We ran DFT-HSE06 on an O vacancy near the interface of HfO2 on Si(001) (4.2 Å into the amorphous HfO2 from interface 2, the lower (001) face of Si against HfO2, at a site bonded to 3 Hf) (remark: one site in one model) and found that its total spin magnetisation in charge state +1 is 1 μ_B, its shortest Hf···Hf separation across the vacancy, charge state +1 is 3.46 Å and its highest Hirshfeld atomic spin density, on Hf, q = +1 is 0.31 μ_B.